{"formula": "Nb6Mn3O11", "sg": "P-3m1", "case": "neutral O monovacancy (next to 2 Mn and 2 Nb), 40 atoms/cell", "xc": "HSE06", "remark": "not the ground state", "calculated widest band gap in the vicinity of the Fermi level [eV]": 0.925, "calculated gap between the highest occupied and lowest unoccupied levels [eV]": 0.925, "M_tot per cell [μ_B]": 30, "largest atomic spin magnetic moment [μ_B]": 4.413}
{"formula": "CuZn3InS5", "sg": "P1", "xc": "HSE06", "calculated widest band gap in the vicinity of the Fermi level [eV]": 2.186, "calculated gap between the highest occupied and lowest unoccupied levels [eV]": 2.186}
{"formula": "hexagonal lithium potassium sulfate", "xc": "optB86b-vdW", "calculated widest band gap in the vicinity of the Fermi level [eV]": 5.440, "calculated gap between the highest occupied and lowest unoccupied levels [eV]": 5.440}
{"formula": "KCuS", "sg": "P63/mmc", "case": "neutral S monovacancy, 24 atoms/cell", "xc": "r2SCAN", "calculated widest band gap in the vicinity of the Fermi level [eV]": 1.036, "calculated gap between the highest occupied and lowest unoccupied levels [eV]": 1.036}